First-principles data

Formula & Symmetry & Case & Theory & E$_{surf}$ [J/m²] \\
\hline
chalcopyrite ZnSnP2 & I-42d & (110) surface, ending in P over ZnSn & r2SCAN meta-GGA & 0.83 \\